We ran r²SCAN+rVV10 on columnar-ordered La-substituted wurtzite AlN (La on 16.7% of cation sites, filled columns parallel to the c axis) (fully relaxed Al40La8N48 supercell) and found that its clamped static relative permittivity perpendicular to the c axis is 11.53 and its clamped static relative permittivity along the c axis is 11.98.

When wurtzite-type AlN with magnesium substituted on 16.7% and silicon on 16.7% of the cation sites (fully relaxed Al32Mg8Si8N48 supercell, one special quasi-random structure) is calculated with DFT-PBEsol, the clamped static relative permittivity perpendicular to the c axis is 8.64 and the clamped static relative permittivity along the c axis is 10.06.